Computed values

Q: What does PBEsol give for a single Co adatom at a type-A step edge (square microfacet) of Ag(111) (remark: the same calculation in r2SCAN+rVV10 missed its lab check on barriers)?
A: The hop barrier on the terrace at the top of the step is 0.077 eV, the migration barrier along the step bottom, by hopping is 0.473 eV, the energy barrier for an adatom at the upper step edge to hop down to the lower terrace is 0.633 eV, the Ehrlich–Schwoebel barrier for hopping (step-descent saddle energy minus terrace saddle energy) is 0.550 eV, the descent saddle-point energy for the exchange mechanism, relative to the upper-edge adsorption site is 0.236 eV and the Schwoebel barrier for exchange at the step edge (descent saddle less terrace saddle) is 0.153 eV.